First-principles data

Th2NBiO (No. 119), (1 0 0)-oriented surface, 4.1 Å slab / r²SCAN (remark: doubtful: it includes the strain energy of another functional's geometry) / surface energy: 1.1 J/m²